First-principles data

Compound	Symmetry	Functional	Heat of formation [eV/atom]
Mg<sub>15</sub>Hf<sub>16</sub>ZrN<sub>32</sub>	P-4m2, tetragonal	r2SCAN meta-GGA	-1.69
Sc3ZrGaSi2Te	Cmcm	r2SCAN+rVV10	-0.97
PdPtHg<sub>2</sub>	P4/mmm, tetragonal	r2SCAN meta-GGA	-0.12
Hf<sub>2</sub>Pd<sub>7</sub>Pt<sub>6</sub>	P6<sub>3</sub>/mcm, hexagonal	r2SCAN meta-GGA	-0.55
Ba<sub>4</sub>CrTiS<sub>8</sub>	Pmc2<sub>1</sub>, orthorhombic	r2SCAN meta-GGA	-1.94
ordered Mg<sub>0.5</sub>Zn<sub>0.5</sub>HfN<sub>2</sub>	R3m, rhombohedral	r2SCAN meta-GGA	-1.39
YIr<sub>4</sub>B<sub>4</sub>	P4<sub>2</sub>/n, tetragonal	r2SCAN meta-GGA	-0.62
ordered LuIn<sub>0.125</sub>Al<sub>0.875</sub>O<sub>3</sub>	P-1, triclinic	PBE0	-3.32
Cr<sub>2</sub>ZrTe<sub>4</sub>	P-3m1, trigonal	r2SCAN+rVV10	-0.60
Ni<sub>2</sub>PtIrO<sub>8</sub>	Cmmm, orthorhombic	r2SCAN+U	-0.88
La<sub>5</sub>Si<sub>3</sub>O<sub>13</sub>	P6<sub>3</sub>/m, hexagonal	r2SCAN meta-GGA	-3.50
ordered GeSe<sub>0.75</sub>S<sub>0.25</sub>	R-3m, rhombohedral	r2SCAN+rVV10	-0.25